Computed values

* 4H-silicon carbide (P6$_3$mc), substitutional sulfur impurity at the silicon site, k configuration on the Si sublattice, M(q = +1) = 1 μ_B, M(q = 0) = 0 μ_B: r²SCAN (remark: the same atoms are lower as another defect) generalised configuration coordinate offset ΔQ between the +1 and 0 charge states 0.87 amu^½ Å, maximum displacement of any atom between the q = +1 and q = 0 geometries 0.12 Å
* amorphous InGaZnO$_4$, O atom (bonded to 4 In; 3.52 Å from the defect) at interstitial H (charge +1; as a hydroxyl; nearest metals Ga at 2.4 Å, In at 2.5 Å, In at 2.7 Å, In at 2.9 Å and In at 3.0 Å): HSE06 on r²SCAN geometries (remark: such values missed their lab check; a learned potential made the glass) ¹⁷O NMR quadrupolar coupling parameter C_Q -2.09 MHz
* amorphous indium gallium zinc oxide with an atomic ratio of In:Ga:Zn = 1:3:2, O atom (bonded to 1 In, 1 Ga and 1 Zn at 1.83 to 2.19 Å), defect-free quenched configuration #5: r²SCAN with semicore states (remark: such values missed their lab check; a learned potential made the glass) ¹⁷O NMR quadrupolar coupling parameter C_Q 5.88 MHz
* amorphous SiO2 with 4.1 OH per nm², band of the symmetric C-H stretch of CH2 bonded to C and Si (mixed with the symmetric C-H stretch of CH2 bonded to two C; one mode per cell) at the reacting site after the step O-H* + Si(nPr)Cl3 → O-Si(nPr)Cl2* + HCl, 1.5 nm² cell: GGA-PBEsol (remark: such values missed their lab check in r2SCAN+rVV10; one small patch, and a learned potential made the glass; the product may have lower forms) harmonic vibrational wavenumber ν̃ 2935 1/cm
* bixbyite indium oxide (Ia-3), indium monovacancy, In sublattice position coordinated by 6 O atoms, mean separation 2.19 Å, total spin magnetization 3 μB (charge state +2), 2 μB (charge state +1): HSE (remark: the same atoms are lower as another defect; the spin is unsure; from an extrapolated curve; such barriers missed their lab check, and real ones can be far lower) classical electron capture barrier at charge +2 from the configuration coordinate diagram 0.19 eV
* scission of surface-bound CCHCO into surface-bound CHC and CO on Rh(111): RPBE//rev-vdW-DF2 (remark: not checked against measurements) reaction energy E$_{rxn}$, non-interacting separate adsorbates -0.71 eV
* baddeleyite-type hafnium oxide, complex of a hydrogen interstitial defect and a substitutional silicon impurity at the hafnium site, charge +1, C1 symmetry, local vibrational mode: the highest of 6, mainly a stretch of O-H: HSE06 at r²SCAN's lattice (remark: rough, as the stretch pulls hard on its neighbours) ω$_{harm}$ 3351 1/cm
* cuprite (cuprous oxide), substitutional potassium impurity at the copper site, under the most favourable growth conditions for the dopant, Δμ_K = -1.73 eV and Δμ_Cu = 0 eV relative to the elemental phases: r²SCAN with HSE06 band edges (remark: not converged with the cell's size; not checked against measurements) E$_{form}$ at the VBM (q = 0) 0.92 eV, ΔH$_f$ (E$_F$ = E$_{VBM}$ + E$_g$/2) 0.92 eV
* bare Pd(111), etch step NF3(g) → F (on 3 Pd) + NF2 (on 1 Pd) (NF3 breaking its N-F bond), 1.05 nm² cell: r²SCAN+rVV10 (remark: r2SCAN+rVV10's magnetism here may be an artefact) Bader charge of the reacting Pd atom at the transition state 0.07 e, Bader charge of the reacting N atom at the transition state 0.68 e, Bader charge of the reacting F atom at the transition state -0.38 e
* zinc–gold neutral-atom pair in isolation, lowest-energy state found, with respect to the isolated atoms: scalar-relativistic ωB97M-V (remark: not checked against measurements) interaction potential at an internuclear distance of 0.35 Å 8247.7 eV, interaction potential at an internuclear distance of 0.4 Å 5627.7 eV, interaction potential at an internuclear distance of 0.45 Å 3971.6 eV, interaction potential at an internuclear distance of 0.5 Å 2856.0 eV, interaction potential at an internuclear distance of 0.6 Å 1500.7 eV, interaction potential at an internuclear distance of 0.7 Å 828.3 eV
* intermediate in the aqueous cleavage of the Si-O bond of Si(OH)3-OH by OH⁻, 3 further explicit waters, etchant at 1 mol/L, associative path; at this point: adduct: ωB97M-V/SMD//B3LYP-D4 Si-O WBO (bond to leaving group) 0.58, net atomic charge of the silicon centre from intrinsic atomic orbitals 1.86 e, IAO charge q(O) of the leaving atom -0.97 e
* Ti replacing Si at the (011) twin boundary in NiSi with the MnP structure, A = 0.66 nm² per solute: GGA-PBEsol (remark: not checked against measurements) ΔW$_{sep}$ per solute atom (Rice-Wang), solute at the most stable site of either fracture surface, negative for embrittlement -0.26 eV
* gas-phase ion-pair formation e⁻ + Sn(iPr)(NMe2)2 → Sn(iPr)(NMe2)⁺ + NMe2⁻ + e⁻: PBE0-D3(BJ)//ωB97X-D3(BJ) (remark: not checked against measurements) 0 K thermochemical limit for the reaction 7.77 eV
* reaction [Al(H$_2$O)$_6$]³⁺ + C$_5$H$_7$NO$_4$²⁻ ⇌ [Al(C$_5$H$_8$NO$_4$)(OH)(H$_2$O)$_4$]⁺ + H$_2$O in aqueous solution, ligand, in any protonation state: L-glutamate: ωB97M-V/SMD//B3LYP-D4 with 12 explicit outer waters (remark: this method missed its lab check; the method's mean absolute error on like measurements is 1.8 log units) log₁₀ K$_{bind}$ (25 °C) 9.5, Δ$_r$G° at 25 °C -54.5 kJ mol⁻¹
* the Σ17 (223)[1-10] symmetric tilt grain boundary in fluorite CoSi2: r²SCAN (remark: not checked against measurements; may include another fault beside the boundary; a lower structure may exist; may depend on the cell's size; the boundary is a wide layer) grain boundary energy (γ$_{gb}$) 1.354 J/m^2, area-normalised excess volume 0.14 Å
* SiO2 on Si0.75Ge0.25(001) strained to Si, Si dangling bond (backed by two Si and one Ge, a centre of the Pb family) near the interface, 0.9 Å into the Si0.75Ge0.25 from interface 1: HISS (remark: one site in one model; the same calculation in HSE06 failed its lab check on Si and SiC) effective correlation energy U for defect charge q = 0 1.04 eV